Simulation summary

| compound | space group | theory | V/N [Å³ per atom] |
|---|---|---|---|
| trigonal Rh3PtPbSb3 | P3m1 | r2SCAN meta-GGA | 19.9 |
| orthorhombic RbLuF4 | Cmcm | r2SCAN meta-GGA | 19.6 |
| tetragonal TaPt | P4/mmm | r²SCAN+rVV10 | 16.0 |
| orthorhombic BaPdTe2 | Cmcm | r²SCAN+rVV10 | 33.5 |